Al(Me-amd) adsorbed on Ru(10-11), Me-amd: N,N'-dimethylacetamidinate by rev-vdW-DF2 -> shortest Al–Ru bond length between adsorbate and surface 2.47 Å, shortest N–Ru bond length between adsorbate and surface 2.11 Å, shortest C–Ru bond length between adsorbate and surface 2.13 Å, max. C-N bond length (adsorbate) 1.48 Å, C–C bond distance in the adsorbate 1.51 Å, Al–N bond distance in the adsorbate 1.91 Å
InGaZnO<sub>4</sub> in the amorphous phase, In atom (neighbours O at 2.10, 2.12, 2.12, 2.17 and 2.18 Å; nearest metal Ga at 3.26 Å; 2.5 Å from the defect) at interstitial H (charge +1; as a hydroxyl; nearest metals Ga at 2.4 Å, Ga at 2.5 Å, In at 2.5 Å, In at 2.6 Å and Zn at 3.3 Å) by r²SCAN ΔSCF (remark: not checked against measurements; a learned potential made the glass; without the cell's charged background, about 0.2 eV higher per unit of positive charge) -> E<sub>B</sub>(In 3d) − ⟨E<sub>B</sub>(In 3d, defect-free film)⟩ 0.15 eV
amorphous In-Ga-Zn oxide (In:Ga:Zn = 10:1:1), In atom (bonded to 6 O; 2.54 Å from the defect) at interstitial H (charge +1; as a hydroxyl; nearest metals In at 2.5 Å, In at 2.6 Å, In at 2.6 Å, In at 2.9 Å and In at 3.1 Å) by r2SCAN (remark: not checked against measurements; a learned potential made the glass; without the cell's charged background, about 0.2 eV higher per unit of positive charge; with the core hole its sign may differ) -> initial-state chemical shift of the In 1s binding energy from its mean in the defect-free film -0.01 eV, initial-state contribution to the In 1s binding energy shift, referenced to the same atom with no defect present 0.13 eV
the aqueous cleavage of the Si-O bond of Si(OCH3)2(CH=CH2)-OCH3 by acid hydrolysis with H3O⁺, 3 further explicit waters, etchant at 1 mol/L, associative path by ωB97M-V/SMD//B3LYP-D4 (remark: this method missed its lab check; the change with temperature is unreliable; probably too high, as the hydronium must stay beside the bond) -> ΔG‡ at 80 °C (maximum rise in G from the reactants or any prior minimum) 87.6 kJ/mol, log10 of the reaction rate per bond in 1/s from the Eyring equation at 80 °C with 1 M etchant -0.1, ΔG‡ at 160 °C (maximum rise in G from the reactants or any prior minimum) 102.7 kJ/mol, log10 of the reaction rate per bond in 1/s from the Eyring equation at 160 °C with 1 M etchant 0.6
two-atom system of uncharged Na and Y in free space, lowest electronic state found, classical scattering by the repulsive part of the potential, by centre-of-mass energy by scalar-relativistic CCSD(T) (remark: not checked against measurements) -> MTCS at 100 eV 3.48 Å², MTCS at 300 eV 1.90 Å², MTCS at 1000 eV 0.942 Å², MTCS at 3000 eV 0.429 Å²
ligand exchange [Ni(H<sub>2</sub>O)<sub>6</sub>]²⁺ + C<sub>6</sub>H<sub>12</sub>NO<sub>4</sub>⁻ ⇄ [Ni(C<sub>6</sub>H<sub>12</sub>NO<sub>4</sub>)(H<sub>2</sub>O)<sub>2</sub>]⁺ + 4 H<sub>2</sub>O in aqueous medium, ligand, in any protonation state: bicinate by ωB97M-V/C-PCM//B3LYP-D4 with no outer waters (remark: the same calculation in ωB97M-V/SMD missed its lab check) -> log10 of the association constant at 25 °C 21.5
clean (110) surface of molybdenum, reaction [C6H17N2Si]* + HfCl4 → Cl* + [C6H17N2Si]HfCl3* at a full inhibitor layer of bis(dimethylamino)dimethylsilane (bound by SiMe2(NMe2)2 → SiC6H17N2* + ½ H2; 2.0 per nm²), 1.54 nm² cell by rev-vdW-DF2//r²SCAN+rVV10 (remark: not checked against measurements; an unconfirmed saddle) -> ΔE<sub>TS</sub> (vs. separated reactants) 0.38 eV, activation barrier from the adsorbed state 0.83 eV
free-standing Hf<sub>0.5</sub>Zr<sub>0.5</sub>O<sub>2</sub> slab (parent phase: monoclinic P21/c, orientation: (-101), cation layers: 8), Hf and Zr in alternate planes, with 1 HF taken up on each face per 35 Å² cell by PBEsol on r²SCAN+rVV10 geometries (remark: not checked against measurements; sensitive to the arrangement of H) -> size of the vacuum-level shift from one face to the other 0.00 eV
α-Al<sub>2</sub>O<sub>3</sub> (space group #167), Hf<sub>Al</sub> defect, charge 0, spin 1/2, about C3 symmetry, nucleus: Al with 6 O at 1.82 to 1.99 Å, 2.91 Å from the atom with the most spin, mean of 3 alike by DD-PBE0 on HSE06 geometries -> Voronoi spin population of the atom 0.003 electrons
N substituting for one Ti atom in the first layer of the Ti(0001) surface, N relaxes off the site by RPBE on rescaled rev-vdW-DF2 geometries (remark: the same calculation in rev-vdW-DF2 missed its lab check on pure metals; magnetic, but relaxed without spin) -> substitution energy of N for Ti (N referenced to gas-phase NH<sub>3</sub> minus 3/2 H<sub>2</sub>, Ti to solid Ti) -1.28 eV, E<sub>seg</sub> (vs. equivalent site 4.5 Å deep, negative when this site is preferred) -1.22 eV
reaction SiCl* → Cl* + Si* on Si-terminated MnP-type RhSi(011) (axes b < a < c) by RPBE//rev-vdW-DF2 (remark: not checked against measurements) -> ΔE<sub>r</sub> (each adsorbed species calculated separately) -0.28 eV
Au (space group #225), free-standing (110) nanofilm (thickness 1.75 nm), 12 atomic layers by r2SCAN (remark: not checked against measurements) -> formation energy per atom relative to the parent bulk crystal at 0 K 0.135 eV atom⁻¹, surface excess energy based on nominal area at 0 K 1.08 J/m^2